First-principles data

formula  space group  theory  remark  excess enthalpy over a mechanical mixture of Cm CdZn$_3$S$_3$Te and Cm CdZn$_3$Se$_3$Te [meV/atom]
monoclinic CdZn$_3$Se$_2$STe  No. 8  optB86b-vdW  doubtful: it includes the strain energy of another functional's geometry  2.484